Task: estimate the HSE06+D3(BJ) result for TiSn2S2TeSe3 (space group Cm).
Answer: calculated band-gap energy 0.00 eV

Task: estimate the r2SCAN result for the (110) surface of MgNbOsGa (space group F-43m) (19.9 Å film).
Answer: calculated band-gap energy 0.00 eV

Q: What does PBEsol give for a (001)-cut slab of Au3Ag6In2 intermetallic (around 10 Å in thickness, indices relative to the ordered structure's axes, outermost Ag exchanged for Cu)?
A: The calculated band-gap energy is 0.00 eV.

Task: estimate the HSE06 result for the (100) surface of Tl5Br4I (space group C2/m) (6.8 Å film).
Answer: calculated band-gap energy 3.13 eV